DFT results

formula  symmetry  system  method  remark  isotropic ¹⁷⁷Hf hyperfine coupling a [MHz]  axial ¹⁷⁷Hf hyperfine coupling b (A∥ = a + 2b) [MHz]
monoclinic HfO2  P21/c  substitutional Al on the Hf site adjacent to substitutional F on the O site, charge +1, spin 1/2, on the O site with 3 Hf at a mean 2.08 Å, about C1 symmetry, nucleus: Hf with 7 O at 2.04 to 2.21 Å, 2.21 Å from the atom with the most spin  DD-PBE0 on HSE06 geometries  a lower, rearranged state exists; the isotropic part lacks core polarization  -14.0  0.50